Calculated properties

We ran GGA-PBE on the (001) surface plane of monoclinic PtPdSe<sub>4</sub> [#14] (11.8 Å thick) and found that its ionization potential is 4.59 eV.

When the (11-20) surface plane of trigonal InGaAlAs<sub>3</sub> [#156] (8.3 Å thick) is calculated with r2SCAN+D3(BJ), the ionization potential is 5.35 eV.

We ran vdW-DF-cx on the (010) surface plane of monoclinic ordered Mg<sub>0.5</sub>Zn<sub>0.5</sub>O [#12] (7.5 Å thick) and found that its ionization potential is 4.44 eV.

We ran HSE06+D3(BJ)-ATM on the (11-20) surface plane of rhombohedral ordered In<sub>0.8</sub>Ga<sub>0.2</sub>P [#160] (6.1 Å thick) and found that its ionization potential is 5.67 eV.

When the (010) surface plane of aragonite-type PbCO<sub>3</sub> (7.7 Å thick) is calculated with HSE06@PBE, the ionization potential is 7.94 eV.

When a sheet of rhombohedral BiAsSeTe<sub>2</sub> [#160] (3L) is calculated with optB86b-vdW (remark: doubtful), the ionization potential is 5.12 eV.

We ran GGA-PBE on the (010) surface plane of monoclinic Bi<sub>3</sub>SbSe<sub>2</sub>Te<sub>4</sub> [#8] (6.4 Å thick) and found that its ionization potential is 4.17 eV.

When the (100) surface plane of tetragonal ZrO<sub>2</sub> (3.6 Å thick) is calculated with revPBE, the ionization potential is 6.10 eV.

When the (001) surface of beta-TaNO [P21/c] (10.2 Å film) is calculated with r²SCAN, the ionization potential is 7.18 eV.

When a two-dimensional structure of Bi2SSeTe [#160] (1L) is calculated with PBE+D3 (remark: doubtful), the ionization potential is 5.87 eV.

We ran GGA-PBE on the (11-20) surface plane of rhombohedral InGaO<sub>3</sub> [#161] (10.5 Å thick) and found that its ionization potential is 7.11 eV.

When the neutral Vac<sub>Ti</sub> defect in a sheet of TiGaCl<sub>6</sub> (32 atoms per supercell) is calculated with GGA-PBE, the ionization potential is 7.69 eV.

When a sheet of BiSbTe<sub>3</sub> is calculated with PBE+D3(BJ) (remark: doubtful), the ionization potential is 3.94 eV.

When the (0001) surface plane of β-Si<sub>3</sub>N<sub>4</sub> (4.4 Å thick) is calculated with r²SCAN, the ionization potential is 6.02 eV.

We ran HSE03 on the (11-20) surface of InGaSb2 [P3m1] (8.9 Å film) and found that its ionization potential is 5.02 eV.

When the (001) surface plane of monoclinic LaAsO<sub>3</sub> [#11] (18.2 Å thick) is calculated with GGA-PBE, the ionization potential is 5.02 eV.